Simulation summary

At the r2SCAN level, Sr4Zn2In [R-3m] shows an ε′(633 nm) of -7.2 and an imaginary part of the dielectric function at 633 nm of 9.5.
At the r2SCAN+rVV10 level, SrPb2(BO3)2 [P-3] shows a m_n* parallel to the (001) plane of 0.90 mₑ and an effective mass of electrons along the crystallographic c axis of 5.8 mₑ.
According to r2SCAN, iridium-193 Mössbauer spectra of Y5Ir2Ag2 [Cmce] has an Ir isomer shift relative to Ir metal of 2.27 mm/s.
At the r2SCAN level, La2Pd4AgSn3 [P-4m2] shows a main component V_zz of the EFG tensor at La of -3.21 ×10²¹ V/m², an EFG asymmetry (La) of 0.21, an abs(C_Q) for La of 16.0 MHz, a La NQR frequency ν_NQR (highest line) of 3.41 MHz, a main component V_zz of the EFG tensor at Ag of 7.56 ×10²¹ V/m² and an EFG asymmetry (Ag) of 0.00.